DFT results

1. Zr9Cs4N12 [P-1], (001) face: r2SCAN+rVV10 vacuum work function 1.93 eV
2. Zr2C [R-3m], (0001) surface: r2SCAN+rVV10 vacuum work function 4.51 eV
3. Ga3Sr2Ge [Fmmm], (111) face: DFT (r2SCAN) vacuum work function 3.50 eV
4. manganese monoarsenide [Fm-3m], (100) face: DFT (r2SCAN) vacuum work function 4.66 eV
5. Cu3La2O6 [Cmmm], (010) face: DFT (PBEsol) vacuum work function 5.63 eV
6. Zr4NiGe [I422], (332) surface, no spin: DFT (PBEsol) vacuum work function 3.94 eV
7. Nb5NiGe3 [P63/mcm], (0001) surface: DFT (r2SCAN) vacuum work function 3.77 eV
8. ZrAl2Si [I4/mmm], (101) surface: DFT (r2SCAN) vacuum work function 4.32 eV
9. K2F [P63/mmc], (10-11) face: DFT (r2SCAN) vacuum work function 2.25 eV
10. Al2LaGe2 [P-3m1], (01-13) face: DFT (r2SCAN) vacuum work function 4.04 eV
11. Sn2CuNi [P-3m1], (02-21) face, spin-restricted: DFT (r2SCAN) vacuum work function 4.38 eV
12. Ir2LaGe2 [I4/mmm], (103) face: DFT (r2SCAN) vacuum work function 4.05 eV